Calculated properties

optB88-vdW//r²SCAN+rVV10 predicts that tetrakis(tert-butoxo)hafnium adsorbed on a full inhibitor layer of acetic acid (bound by AcOH + OH* → C2H3O2* + H2O; 6.7 per nm²), less one molecule per cell, on amorphous HfO2 with 6.7 OH per nm² (1.19 nm² cell) (remark: not checked against measurements; crowded by its periodic images; includes a rearrangement of the surface; one patch of a glass that a learned potential made) has a molecular E_ads, negative for exothermic adsorption of -1.45 eV.